Calculated properties

the gas-phase reaction Ru(tmm)(CO)2 + Si(OH)(CH3)(OSiH3)2 → RuH(OSi(CH3)(OSiH3)2)(tmm)(CO)2 (second reactant: a molecular model of a silanol beside a methyl; surface modeled: a low-k organosilicate; tmm: trimethylenemethane) was studied in ωB97X-D3(BJ) (remark: a species has a lower, rearranged form; a species is a high-lying triplet, not what would really form), where its Hirshfeld charge on the Ru in the product equals 0.39 e.

Within ωB97X-D3(BJ), the gas-phase oxidative addition Ru(cymene) + SiH2Cl2 → RuH(SiHCl2)(cymene) (cymene: p-cymene) is found to have a Hirshfeld charge on the Ru in the product of 0.16 e.

Within ωB97X-D3(BJ), the gas-phase oxidative addition Ru(cod)(CO)2 + H2 → RuH2(cod)(CO)2 (cod: 1,5-cyclooctadiene) is found to have a Hirshfeld charge on the Ru in the product of 0.24 e.

Within ωB97X-D3(BJ), the gas-phase reaction Ru(C2H5)Cp(CO)2 + cyclo[OSiH2OSiH2] → Ru(OSiH2OSiH2CH2CH3)Cp(CO)2 (second reactant: a molecular model of a siloxane ring of two Si; surface modeled: silica) is found to have a Hirshfeld charge on the Ru in the product of 0.40 e and a Hirshfeld charge on the Si at the reaction site in the product of 0.39 e.

the gas-phase oxidative addition Ru(cymene) + SiH4 → RuH(cymene)(SiH3) (cymene: p-cymene) was studied in ωB97X-D3(BJ), where its Hirshfeld charge on the Ru in the product equals 0.12 e.

Within ωB97X-D3(BJ), the gas-phase reaction Ru(C2H5)Cp(CO)2 + cyclo[OSiH2OSiH2OSiH2OSiH2] → Ru(OSiH2OSiH2OSiH2OSiH2CH2CH3)Cp(CO)2 (second reactant: a molecular model of a siloxane ring of four Si; surface modeled: silica) is found to have a Hirshfeld charge on the Ru in the product of 0.40 e and a Hirshfeld charge on the Si at the reaction site in the product of 0.39 e.

Within ωB97X-D3(BJ), the gas-phase reaction Ru(dmbd)(CO)2 + Si(NH2)(OSiH3)3 → RuH(NHSi(OSiH3)3)(dmbd)(CO)2 (second reactant: a molecular model of an amino group on oxide; surface modeled: silicon oxynitride; dmbd: 2,3-dimethylbutadiene) is found to have a Hirshfeld charge on the Ru in the product of 0.33 e.

the gas-phase reaction Ru(dmbd)(CO)2 + SiH3NHSiH3 → RuH(N(SiH3)2)(dmbd)(CO)2 (second reactant: a molecular model of an imide bridge; surface modeled: silicon nitride; dmbd: 2,3-dimethylbutadiene) was studied in ωB97X-D3(BJ) (remark: the new group bends back onto the metal, which a surface may not allow), where its Hirshfeld charge on the Ru in the product equals 0.30 e.